At the r2SCAN+rVV10 level, the reaction O-H* + O-Nb(OEt)4* → (O)2Nb(OEt)3* + EtOH (later ligand exchange; following O-H* + Nb(OEt)5 → O-Nb(OEt)4* + EtOH; the grafted Nb is bonded to one O and one OH of the surface) on amorphous SiO2 with a surface OH density of 4.1 nm⁻² (1.45 nm² cell) (remark: one patch of a glass that a learned potential made; charges from the smooth valence density) shows a Bader charge QB (reacting H, TS) of 0.64 e and a Bader charge QB (reacting Nb, TS) of 2.85 e.